1. reaction in water with HCl and Ti(OH)3(OHf(OH)3) as reactants and HfCl(OH)3 and Ti(OH)4 as products, undissociated molecules at 1 mol/L in pure water, no explicit solvent: LC-ωPBE-D3(BJ)/SMD//B3LYP-D4 (remark: checked against only a few measurements) free-energy change ΔG from reactants to products at 25 °C -26.2 kJ/mol